Calculated properties

a-HfO2 with an OH site density of 6.7 sites/nm², reaction O-H* + ZnEt2 → O-ZnEt* + C2H6 (ZnEt2 = diethylzinc), 1.19 nm² periodic slab model by optB88-vdW//r2SCAN+rVV10 (remark: not checked against measurements; one patch of a glass that a learned potential made) -> ΔE, separated reactants → adsorbed products -2.09 eV, ΔEr for non-interacting reactants going to non-interacting products -1.78 eV, E(separated products) − E(separated reactants), with the surface annealed -1.88 eV, byproduct desorption energy, E_des 0.30 eV